a-In-Zn-O (cation ratio In:Zn = 1:3), O atom (bonded to 4 Zn; 2.87 Å from the defect) at interstitial H (charge +1; as a hydroxyl; nearest metals Zn at 2.3 Å, Zn at 2.4 Å, Zn at 2.5 Å, Zn at 2.6 Å and Zn at 2.7 Å) / DFT (r2SCAN) (remark: such values missed their lab check; a learned potential made the glass) / ¹⁷O quadrupolar coupling constant C_Q 1.46 MHz / EFG asymmetry parameter η 0.79
amorphous In-Ga-Zn-O (In:Ga:Zn = 5:1:6), O atom (bonded to 3 In and 1 Zn; 1.64 Å from the defect) at interstitial H (charge -1; as a hydroxyl; nearest metals In at 2.5 Å, In at 2.6 Å, Zn at 2.6 Å, Zn at 2.7 Å and In at 2.9 Å) / HSE06 on r2SCAN geometries (remark: such values missed their lab check; a learned potential made the glass; it may ionize in a larger cell; metals trap two of the electrons, and in HSE06 such forms are almost never as stable as charge +1; includes a lasting rearrangement of the glass) / ¹⁷O quadrupolar coupling constant C_Q -1.48 MHz